Task: estimate the MACE-MPA-0 (machine-learned potential) result for rhombohedral Pb2CdCa4 in R-3m.
Answer: Voigt–Reuss–Hill shear modulus 18.89 GPa, Young's modulus (Voigt–Reuss–Hill average) 46.29 GPa, C11 54.33 GPa, C12 17.09 GPa, C13 13.55 GPa and C33 55.64 GPa